Calculated properties

PBEsol + Boltzmann transport with a constant relaxation time run on La2Ni3 (Cmce), r2SCAN structure, axes a < c < b (remark: the same calculation in r2SCAN missed its lab check on Hall coefficients for a constant mean free path; the mean Hall coefficient's sign depends on the scattering that is assumed) finished: ordinary RH at 295 K (H ∥ a, low-field limit, negative if electron-like) = 1.91 ×10⁻¹⁰ m³/C, 295 K ordinary Hall coeff. (low field, B along b, − for electrons, + for holes) = 4.15 ×10⁻¹⁰ m³/C, low-field ordinary RH (295 K, H ∥ c) = -0.774 ×10⁻¹⁰ m³/C, ordinary ⟨RH⟩ (295 K, B → 0, orientation average) = 1.76 ×10⁻¹⁰ m³/C
LAK + Boltzmann transport with a constant mean free path run on BaSb2 (P21/m), r2SCAN structure, axes b < a < c (remark: the same calculation in r2SCAN missed its lab check; without dispersion, so weakly bound layers or chains may lie too far apart; its Fermi surface is small, so slight doping could change this greatly) finished: ordinary ⟨RH⟩ (295 K, B → 0, orientation average) = -497 ×10⁻¹⁰ m³/C
r2SCAN + Boltzmann transport with a constant mean free path run on SnTaS2 (P63/mmc), r2SCAN structure (remark: this method missed its lab check; may not be converged; the bands' parts of the mean Hall coefficient nearly cancel, so unequal scattering could change even its sign; so anisotropic that a polycrystal's value can lie far from the mean) finished: ordinary RH at 295 K (H ∥ a, low-field limit, negative if electron-like) = 4.44 ×10⁻¹⁰ m³/C, low-field ordinary RH (295 K, H ∥ c) = 1.05 ×10⁻¹⁰ m³/C, ordinary ⟨RH⟩ (295 K, B → 0, orientation average) = 3.31 ×10⁻¹⁰ m³/C
r2SCAN + Boltzmann transport with electron-phonon scattering run on Mo (remark: this method missed its lab check on Hall coefficients for a constant mean free path) finished: ordinary low-field Hall coefficient RH at 295 K (negative for electrons) = 1.85 ×10⁻¹⁰ m³/C, 295 K carrier Hall mobility (phonon scattering only) = 35 cm² V⁻¹ s⁻¹